Simulation summary

crystal  space group  case  functional  remark  electron affinity (EA) [eV]
Li7NbO6  R3  (11-23)-oriented surface, terminated by Li over Li and Li, from the bulk band edges  hybrid DFT (HSE06)  -  0.23
BaMg2Ti2O7  Imm2  (010)-oriented surface, terminated by TiO2 over O, from the bulk band edges  DFT (r2SCAN)  -  3.18
Bi4(P2Se6)3  P-1  (001)-oriented surface, terminated by Se over Se and 3 Se, from the bulk band edges  hybrid DFT (HSE06)  -  4.07
SrSi2O5  Cmce  (001) surface, ending in Sr over 2 O, from the bulk band edges  DFT (r2SCAN)  -  -0.14
Cu2MgGeSe4  I-42m  (101) surface, ending in Se over Ge, from the bulk band edges  hybrid DFT (HSE06)  -  4.71
ordered Al2CSe0.5S0.5  I-4  (110)-oriented surface, terminated by Al over CS, from the bulk band edges  hybrid DFT (HSE06)  -  3.77
β-BaCu4S3  -  (150)-oriented surface, terminated by a half-occupied layer of Cu over BaS3, from the bulk band edges  DFT (r2SCAN)  -  3.56
SrVN2  P21/c  (001) surface, ending in Sr over N, from the bulk band edges  DFT (r2SCAN)  -  2.16
monoclinic wolframite-type CuWO4  -  (011)-oriented surface, terminated by O over Cu, from the bulk band edges  DFT (r2SCAN)  -  5.33
Ag2SnTe2S  Cmc21  (110)-oriented surface, terminated by SnTeS over Ag, from the bulk band edges  r2SCAN+rVV10  -  5.05
Ba3NF3  P21/m  (10-1)-oriented surface, terminated by F over F and Ba, from the bulk band edges  hybrid DFT (HSE06)  -  0.80
ordered In0.75Ga0.25Sb  P-43m  (210)-oriented surface, terminated by a half-occupied layer of InGa over Sb, from the bulk band edges  hybrid DFT (HSE06)  -  4.24
Er2Si2O7  C2/m  (010)-oriented surface, terminated by Er over 2 O, from the bulk band edges  DFT (r2SCAN)  4f levels left out  0.26
K2AgTaS4  Fddd  (001) surface, ending in K over 2 S, from the bulk band edges  r2SCAN+rVV10  -  2.40
Rb2Mo3O9(SeO3)  P63  (0001)-oriented surface, terminated by Se over RbO3, from the bulk band edges  hybrid DFT (HSE06)  -  2.90
Mg2ScTaO6  R3  (11-20)-oriented surface, terminated by O over O and O, from the bulk band edges  DFT (r2SCAN)  -  2.52